Computed values

DFT (r2SCAN) run on Cd2Mg4S3Se3 in P3m1 finished: E_f = -1.29 eV/atom
DFT (PBEsol) run on Ba2SbBr in R-3m finished: E_f = -1.59 eV/atom